Computed values

Within LAK, a neutral V_Ni center (site 1 of 2) in NiAgSO4F (P-1) (32-atom cell) is found to have a net spin magnetic moment per cell of 4 μ_B and a maximum local spin moment of 1.809 μ_B.

A neutral F_i center in MnScF5 (C2/c) (28-atom cell) was studied in optPBE-vdW, where its net spin magnetic moment per cell equals 19 μ_B and its maximum local spin moment equals 4.400 μ_B.

A P_C center in KC (I41/acd) (1 in 16) was studied in WC, where its net spin magnetic moment per cell equals 1 μ_B and its maximum local spin moment equals 0.451 μ_B.

A neutral V_H center (site 3 of 3) in NaBH3 (P-1) (60-atom cell) was studied in GGA-PBEsol, where its net spin magnetic moment per cell equals 1 μ_B and its maximum local spin moment equals 0.110 μ_B.